Calculations on NbV3O10 (Pm) with rev-vdW-DF2 yield a hole mass (harmonic mean over directions) of 2.936 m_e and an energy of mixing from V2O5 and Nb2O5 in the P21/m structure of 12.63 meV/atom.

Calculations on a (100)-oriented surface of Ga3 Mn2 (P4/m, no. 83) (9.0 Å thick film) with HISS yield a density of states within about 0.2 eV of the Fermi level of 0.269 states/eV per atom, a spin polarisation near the Fermi level of -13.97 % and a largest spin moment on one atom of 4.324 μB.

With r2SCAN, we obtain for a neutral Pt-on-Mg antisite defect in Mg1 Pt1 Zr2 (P4mm, no. 99) (32 atoms per supercell) a density of states within about 0.4 eV of the Fermi level of 0.514 states/eV per atom.

With r²SCAN+rVV10, we obtain for W at the Pt position in pyrite-type PtN2 (substituted fraction x = 1/8) (remark: doubtful: it includes the strain energy of another functional's geometry) a substitution energy of 1.05 eV.